Computed values

Task: estimate the ωB97M-V/SMD//B3LYP-D4 with no outer waters result for the [ZrF<sub>4</sub>(H<sub>2</sub>O)<sub>4</sub>] species in an aqueous medium (dodecahedral geometry, singlet state).
Answer: lowest Wiberg bond order from Zr to F 0.62, highest Wiberg bond order from Zr to F 0.63, lowest Wiberg bond order from Zr to water 0.25 and highest Wiberg bond order from Zr to water 0.27